{"formula": "amorphous Al2O3 with 7.2 F per nm²", "case": "O atom (bonded to Ru; one of 3 alike) of intact adsorbed RuO4, coverage 0.90 per nm²", "xc": "r2SCAN on r2SCAN+rVV10 geometries", "remark": "one small patch, and a learned potential made the glass; the surface is metastable, as it has a lower form", "range of the initial-state O 1s shifts over the like atoms (highest less lowest) [eV]": 0.12}